DFT results

Within optB88-vdW//r2SCAN+rVV10, the reaction Mo(NMe2)4 → Mo(NMe2)3* + NMe2* (Mo(NMe2)4 = tetrakis(dimethylamido)molybdenum) on bare Ru(0001) (1.01 nm² cell) (remark: r2SCAN+rVV10 missed its lab check on barriers; a structure isn't fully relaxed; crowded by its periodic images; the path was followed in a higher electronic state) is found to have an activation barrier (from the adsorbed state) of 0.29 eV and a transition-state energy (relative to the separated reactants) of -3.35 eV. Within RPBE on r2SCAN geometries, an Ru atom occupying an Ta site in amorphous Ta4N5 (avg. over sites) (remark: not checked against measurements; a learned potential made the glass; sites were chosen for an easy hop of the host's atom) is found to have a binding energy to a neighbouring Ta vacancy (positive if they attract) of -0.68 eV, a barrier to hop into a neighbouring Ta vacancy of 1.03 eV and an activation energy of the vacancy hop relative to Ta's own (barrier difference less binding) of 0.29 eV. Within optB88-vdW//r2SCAN+rVV10, the reaction Ru(EtCp)2 → C14H17Ru* + H* (by C-H scission, and then H2O leaves to the gas; Ru(EtCp)2 = bis(ethylcyclopentadienyl)ruthenium) at a full inhibitor layer of aniline (bound by aniline + OH* → C6H6N* + H2O; 3.6 per nm²), less one molecule per cell, on wz-CoO(0001) with 5.7 bridging OH nm⁻², as a model of the native oxide on cobalt (slab cell with a surface area of 1.40 nm²) (remark: not checked against measurements; other bonds change too; the reference layer relaxed to a lower form; this method nearly closes the oxide's gap) is found to have a reaction energy (from the separated reactants to the adsorbed products) of 0.35 eV and a reaction energy (from the separated reactants to the separated products) of 1.46 eV. Within HSE06, Sc on In's site in bixbyite In2O3 (Ia-3) (charge +1, spin 1/2, on the In site with 6 O at a mean 2.19 Å, about C1 symmetry, nucleus: In with 5 O at 2.08 to 2.19 Å, 2.52 Å from the atom with the most spin) is found to have a quadrupole coupling eQVzz/h of ¹¹⁵In of -127 MHz, a field-gradient asymmetry η of 0.64, a net spin on the atom (in its Voronoi cell) of -0.007 electrons, a net s spin on the atom (in its PAW sphere) of -0.010 electrons, a net p spin on the atom (in its PAW sphere) of -0.009 electrons and a net d spin on the atom (in its PAW sphere) of 0.008 electrons.